Computed values

amorphous In-Ga-Zn oxide (In:Ga:Zn = 1:3:2), O atom (bonded to 1 Ga and 2 Zn; 2.66 Å from the defect) at an O vacancy holding one H (charge +1; as H on metal; the missing O was bonded to 2 Ga and 2 Zn; nearest metals Zn at 1.7 Å, Ga at 1.9 Å, Ga at 2.3 Å, Zn at 2.4 Å and Ga at 3.4 Å) by r²SCAN (remark: not checked against measurements; a learned potential made the glass; without the cell's charged background, about 0.2 eV higher per unit of positive charge; with the core hole its sign may differ) => O 1s binding energy shift in the initial-state approximation, relative to the O mean in the pristine film 0.10 eV, initial-state oxygen 1s core-electron binding energy minus that of the same atom without the defect -0.20 eV
bare m-HfO2(-111), band of the symmetric N-C stretch of CH3 bonded to N (mixed with the Si-O stretch of O bonded to two Hf and Si; the higher in wavenumber of 2 such; one mode per cell) at the reacting site after the step SiMe2(NMe2)2 → SiMe2(NMe2)* + NMe2*, 1.3 nm² cell by PBEsol (remark: not checked against measurements; the product may have lower forms) => surface-normal component of the infrared intensity per cell 63 km/mol
ordered Mg0.125Zn0.875Se [F-43m, cubic], germanium substituting for magnesium, an ordered alloy by r²SCAN with HSE06 band edges => ZPL position for electron capture by a center of charge +2 1.34 eV, relaxation energy for electron capture in charge state +2 0.53 eV, mean phonon energy of the q → q − 1 electron-capture transition with q = +2 24 meV, lower limit of the Huang-Rhys parameter for electron capture at q = +2 22.1, classical CC-diagram barrier to nonradiative electron trapping by a defect of charge +2 0.32 eV, PL FWHM (300 K, electron capture, initial charge +2) 0.40 eV
a-Al2O3 functionalized with OH at 7.2 groups/nm², C atom (bonded to 2 H and 2 C) of intact adsorbed (3-aminopropyl)triethoxysilane, coverage 0.45 per nm² by r²SCAN on r²SCAN+rVV10 geometries (remark: one small patch, and a learned potential made the glass; the surface is metastable, as it has a lower form) => ground-state Bader charge of C 0.03 e, atoms-in-molecules (AIM) charge on C with the core vacancy present and its charge counted -1.07 e, increase in the adsorbate's Bader electron population with the core hole (an overestimate of the charge transfer) 0.08
a-InGaZnO (In:Ga:Zn = 5:1:6), In atom (bonded to 5 O and 1 H; to 5 O without the defect; 1.90 Å from the defect) at interstitial H (charge -1; as H on metal; nearest metals In at 1.8 Å, In at 1.9 Å, In at 2.8 Å, Ga at 3.1 Å and In at 3.5 Å) by HSE06 on r²SCAN geometries (remark: such values missed their lab check, which had only other elements; a learned potential made the glass; usually not the lowest form at this charge; includes a lasting rearrangement of the glass) => quadrupole coupling constant C_Q of ¹¹⁵In -286 MHz
cubic GaAs, gallium-on-arsenic antisite defect neighboring oxygen substituting for arsenic, charge 0, spin 1/2, about C1 symmetry, nucleus: As with 4 Ga at 2.44 to 2.60 Å, 3.8 Å from the atom with the most spin by DD-PBE0 on HSE06 geometries => ⁷⁵As nuclear quadrupole coupling constant -16.1 MHz, ∫(ρ↑ − ρ↓) dV over the atom's Voronoi cell 0.025 electrons
Zr-O bond cleavage in Zr(OH)3-OZr(OH)3 by (COOH)2(aq), with Zr(OH)3-OZr(OH)3 as a model cluster for ZrO2, 3 further explicit waters, etchant at 1 mol/L, a path on which the metal first binds the new group by ωB97M-V/C-PCM//B3LYP-D4 (remark: this method missed its lab check; the metal has fewer neighbors than in many solids, so may react far more easily than its film; the metal may hold too few waters; ωB97M-V's barriers on metals are below measured ones; forms with a further bridge, which can be much lower, were left out) => largest free energy barrier at 25 °C measured from the reactants or any preceding on- or off-pathway minimum 60.1 kJ/mol, log10 of the reaction rate per bond in 1/s from the Eyring equation at 25 °C with 1 M etchant 2.3
amorphous In-Ga-O with In:Ga = 1:5, O atom (bonded to 3 Ga; 2.35 Å from the defect) at an O vacancy holding one H (charge -1; as H on metal; the missing O was bonded to 1 In and 2 Ga; nearest metals Ga at 1.7 Å, In at 1.8 Å, Ga at 2.2 Å, Ga at 3.2 Å and Ga at 3.3 Å) by HSE06 on r²SCAN geometries (remark: such values missed their lab check; a learned potential made the glass; metals trap two of the electrons, and in HSE06 such forms are almost never as stable as charge +1) => electric quadrupole coupling constant C_Q of the O-17 nucleus 6.15 MHz
Si3N4/Al0.25Ga0.75N (polar faces), N atom (bonded to 4 Si at 1.75 to 1.99 Å; 2.8 Å from the defect's centre; 4.2 Å into the amorphous Si3N4 from the interface at the N face (000-1) of Al0.25Ga0.75N) at interstitial H (charge +1; 4.7 Å into the amorphous Si3N4 from the interface at the N face (000-1) of Al0.25Ga0.75N) in a stack by PBEsol ΔSCF on HSE06 geometries (remark: atoms' shifts narrowly missed their lab check; one small model of the interface) => ΔBE (N 1s, same atom, with defect minus without) 1.96 eV, initial-state part of the defect-induced N 1s BE shift (same atom, with vs. without the defect) 2.17 eV, core-hole screening contribution to the N 1s shift with respect to the same atom in the absence of the defect -0.21 eV
bare monoclinic ZrO2(001), Cl atom (bonded to Zr of the surface) of reacted MoO2Cl2 (split into ClMoO2 (on O and Zr) and Cl (on Zr)), coverage 0.93 per nm² by r²SCAN+rVV10 (remark: the surface is metastable, as it has a lower form; other products may be lower) => d(Cl–Zr_surf) 2.42 Å, height h above the top non-H atom of the adsorbate-free slab 1.5 Å
amorphous In-Ga-Zn oxide (In:Ga:Zn = 3:1:1), O atom (bonded to 3 In and 1 Zn; 2.99 Å from the defect) at an O vacancy (charge +2; the missing O was bonded to 1 In and 2 Ga; nearest metals Ga at 2.1 Å, Ga at 2.2 Å, In at 2.8 Å, In at 3.4 Å and In at 3.5 Å) by r²SCAN (remark: such values missed their lab check; a learned potential made the glass) => electric quadrupole coupling constant C_Q of the O-17 nucleus 3.76 MHz, η (EFG) 0.09
transition state of the gas-phase ligand exchange Pt(CH2CHCH2)2 + SiH3N(CH3)2 → Pt(CH2CHCH2)(N(CH3)2) + SiH3CH2CHCH2, singlet path, step 1 of 2 by ωB97X-D3(BJ) => Pt–C distance (bond broken in the reaction) 2.20 Å, platinum-carbon bond order from Mayer analysis for the bond that the reaction breaks 0.95, Si–N distance (bond broken in the reaction) 1.95 Å, silicon-nitrogen bond order from Mayer analysis for the bond that the reaction breaks 0.64, Pt–N distance (bond formed in the reaction) 2.13 Å, MBO(Pt–N) for the bond formed during the reaction 0.43